* amorphous mixed oxide of indium, gallium and zinc in the atomic proportions 2:3:1, O atom (of a hydroxyl; neighbours Ga at 1.91 Å (which has 5 O), In at 2.37 Å (6 O); H at 0.974 Å; 0.97 Å from the defect) at interstitial H (charge +1; as a hydroxyl; nearest metals Ga at 2.3 Å, Ga at 2.6 Å, In at 2.6 Å, In at 3.0 Å and Ga at 3.0 Å): r2SCAN (remark: not checked against measurements; a learned potential made the glass; without the cell's charged background, about 0.2 eV higher per unit of positive charge; with the core hole its sign may differ) initial-state O 1s core-level binding energy shift relative to the O average in the defect-free film 0.52 eV, defect-induced initial-state shift in the O 1s binding energy of the same atom 1.01 eV
* amorphous In-Ga-Zn oxide (In:Ga:Zn = 3:2:1), O atom (bonded to 1 In, 2 Ga and 1 Zn; 3.46 Å from the defect) at an O vacancy (charge 0; the missing O was bonded to 1 In and 2 Ga; nearest metals In at 1.7 Å, Ga at 1.8 Å, Ga at 2.6 Å, Ga at 3.1 Å and In at 3.8 Å): r2SCAN (remark: not checked against measurements; a learned potential made the glass; with the core hole its sign may differ) initial-state O 1s core-level binding energy shift relative to the O average in the defect-free film 0.37 eV, defect-induced initial-state shift in the O 1s binding energy of the same atom -0.26 eV
* amorphous GaZnO_x (Ga/Zn = 1/2), O atom (bonded to 1 Ga and 2 Zn; 3.11 Å from the defect) at interstitial H (charge +1; as a hydroxyl; nearest metals Zn at 2.3 Å, Zn at 2.5 Å, Ga at 2.6 Å, Zn at 2.8 Å and Ga at 2.9 Å): r2SCAN (remark: not checked against measurements; a learned potential made the glass; includes a lasting rearrangement of the glass; without the cell's charged background, about 0.2 eV higher per unit of positive charge; with the core hole its sign may differ) initial-state O 1s core-level binding energy shift relative to the O average in the defect-free film -0.31 eV, defect-induced initial-state shift in the O 1s binding energy of the same atom 0.38 eV
* amorphous mixed oxide of indium, gallium and zinc in the atomic proportions 1:4:1, O atom (bonded to 1 In, 1 Ga and 1 Zn; 3.48 Å from the defect) at an O vacancy holding one H (charge -1; as H on metal; the missing O was bonded to 3 Ga; nearest metals Ga at 1.6 Å, Ga at 1.7 Å, Ga at 2.1 Å, Ga at 3.4 Å and Ga at 3.5 Å): r2SCAN (remark: not checked against measurements; a learned potential made the glass; metals trap two of the electrons, and in HSE06 such forms are almost never as stable as charge +1; without the cell's charged background, about 0.2 eV higher per unit of positive charge; with the core hole its sign may differ) initial-state O 1s core-level binding energy shift relative to the O average in the defect-free film -0.27 eV, defect-induced initial-state shift in the O 1s binding energy of the same atom 0.00 eV
* Ga2O3 with an amorphous structure, O atom (bonded to 2 Ga; 3.36 Å from the defect) at an O vacancy (charge +2; the missing O was bonded to 3 Ga; nearest metals Ga at 2.3 Å, Ga at 2.3 Å, Ga at 2.5 Å, Ga at 3.1 Å and Ga at 3.1 Å): r2SCAN (remark: not checked against measurements; a learned potential made the glass; without the cell's charged background, about 0.2 eV higher per unit of positive charge; with the core hole its sign may differ) initial-state O 1s core-level binding energy shift relative to the O average in the defect-free film -0.61 eV, defect-induced initial-state shift in the O 1s binding energy of the same atom 0.47 eV
* amorphous mixed oxide of indium, gallium and zinc in the atomic proportions 4:1:1, O atom (bonded to 3 In and 1 Zn; 3.57 Å from the defect) at an O vacancy (charge 0; the missing O was bonded to 2 In and 1 Ga; nearest metals Ga at 1.6 Å, In at 1.8 Å, In at 2.5 Å, In at 3.3 Å and In at 3.5 Å): r2SCAN (remark: not checked against measurements; a learned potential made the glass; with the core hole its sign may differ) initial-state O 1s core-level binding energy shift relative to the O average in the defect-free film 0.08 eV, defect-induced initial-state shift in the O 1s binding energy of the same atom -0.07 eV
* amorphous mixed oxide of indium, gallium and zinc in the atomic proportions 4:2:3, O atom (bonded to 1 In and 2 Zn; to 2 In and 2 Zn without the defect; 2.51 Å from the defect) at an O vacancy with one H 2.7 Å away (charge -1; as H on metal; the missing O was bonded to 1 In, 1 Ga and 1 Zn; the metals nearest to the vacant site are Zn at 1.8 Å, In at 1.8 Å, In at 2.8 Å, In at 2.9 Å and Ga at 3.1 Å): r2SCAN (remark: not checked against measurements; a learned potential made the glass; metals trap two of the electrons, and in HSE06 such forms are almost never as stable as charge +1; without the cell's charged background, about 0.2 eV higher per unit of positive charge; with the core hole its sign may differ) initial-state O 1s core-level binding energy shift relative to the O average in the defect-free film -0.20 eV, defect-induced initial-state shift in the O 1s binding energy of the same atom -0.06 eV
* amorphous InZnO_x (In/Zn = 2/1), O atom (bonded to 2 In and 2 Zn; 3.05 Å from the defect) at interstitial H (charge +1; as a hydroxyl; nearest metals Zn at 2.3 Å, In at 2.6 Å, In at 2.7 Å, In at 2.8 Å and In at 3.0 Å): r2SCAN (remark: not checked against measurements; a learned potential made the glass; without the cell's charged background, about 0.2 eV higher per unit of positive charge; with the core hole its sign may differ) initial-state O 1s core-level binding energy shift relative to the O average in the defect-free film 0.15 eV, defect-induced initial-state shift in the O 1s binding energy of the same atom 0.23 eV
* amorphous InGaO_x (In/Ga = 1/2), O atom (bonded to 3 Ga; 2.36 Å from the defect) at an O vacancy (charge 0; the missing O was bonded to 3 Ga; nearest metals Ga at 1.5 Å, Ga at 1.5 Å, Ga at 2.4 Å, Ga at 3.0 Å and Ga at 3.0 Å): r2SCAN (remark: not checked against measurements; a learned potential made the glass; with the core hole its sign may differ) initial-state O 1s core-level binding energy shift relative to the O average in the defect-free film 0.59 eV, defect-induced initial-state shift in the O 1s binding energy of the same atom 0.36 eV
* amorphous InZnO_x (In/Zn = 5/1), O atom (bonded to 4 In; 2.91 Å from the defect) at an O vacancy holding two H (charge +2; as one H on metal and a hydroxyl; the missing O was bonded to 3 In; nearest metals In at 2.0 Å, In at 2.3 Å, In at 2.7 Å, Zn at 2.8 Å and In at 3.5 Å): r2SCAN (remark: not checked against measurements; a learned potential made the glass; without the cell's charged background, about 0.2 eV higher per unit of positive charge; with the core hole its sign may differ) initial-state O 1s core-level binding energy shift relative to the O average in the defect-free film 0.56 eV, defect-induced initial-state shift in the O 1s binding energy of the same atom 0.08 eV
* amorphous In-Ga-Zn oxide (In:Ga:Zn = 1:2:1), O atom (of a hydroxyl; neighbours Ga at 1.93 Å (which has 5 O), Ga at 1.93 Å (4 O); H at 0.970 Å; 0.97 Å from the defect) at interstitial H (charge +1; as a hydroxyl; nearest metals Ga at 2.5 Å, Ga at 2.5 Å, Zn at 2.9 Å, In at 3.0 Å and In at 4.0 Å): r2SCAN (remark: not checked against measurements; a learned potential made the glass; includes a lasting rearrangement of the glass; without the cell's charged background, about 0.2 eV higher per unit of positive charge; with the core hole its sign may differ) initial-state O 1s core-level binding energy shift relative to the O average in the defect-free film 1.25 eV, defect-induced initial-state shift in the O 1s binding energy of the same atom 1.15 eV
* amorphous Ga-Zn oxide (Ga:Zn = 2:1), O atom (bonded to 1 Ga and 3 Zn; 3.40 Å from the defect) at interstitial H (charge -1; as H on metal; nearest metals Zn at 1.7 Å, Ga at 1.7 Å, Ga at 2.8 Å, Ga at 3.0 Å and Ga at 3.4 Å): r2SCAN (remark: not checked against measurements; a learned potential made the glass; usually not the lowest form at this charge; without the cell's charged background, about 0.2 eV higher per unit of positive charge; with the core hole its sign may differ) initial-state O 1s core-level binding energy shift relative to the O average in the defect-free film 0.49 eV, defect-induced initial-state shift in the O 1s binding energy of the same atom -0.24 eV